Calculated properties

According to Boltzmann equation in r2SCAN+rVV10, MgZnS2 (space group #33) (temperature: 300) has an average lattice thermal conductivity at 300 K from the Boltzmann transport equation with r2SCAN of 12.76 W/m-K, a smallest principal value of the lattice thermal conductivity tensor at 300 K from the Boltzmann transport equation with r²SCAN of 12.01 W/m-K, a r2SCAN Boltzmann-transport lattice thermal conductivity anisotropy (highest/lowest direction) at 300 K of 1.14, a mean fractional phonon linewidth at T = 300 K from r²SCAN Boltzmann transport calculations of 1.10 % and a wave-like tunneling fraction of the lattice thermal conductivity at 300 K from the Boltzmann transport equation with r2SCAN of 1.39 %.
At the Boltzmann equation in r2SCAN level, Cu2ZnSiTeSe3 (space group #1) (temperature: 300, grain: 20) shows an average lattice thermal conductivity at 300 K from the Boltzmann transport equation with r2SCAN of 4.58 W/m-K, a smallest principal value of the lattice thermal conductivity tensor at 300 K from the Boltzmann transport equation with r²SCAN of 4.37 W/m-K, a r2SCAN Boltzmann-transport lattice thermal conductivity anisotropy (highest/lowest direction) at 300 K of 1.07, a mean fractional phonon linewidth at T = 300 K from r²SCAN Boltzmann transport calculations of 2.34 %, a wave-like tunneling fraction of the lattice thermal conductivity at 300 K from the Boltzmann transport equation with r2SCAN of 2.33 % and a mean phonon thermal conductivity κph at 300 K and 20 nm grain size calculated with the r2SCAN functional of 1.18 W/m-K.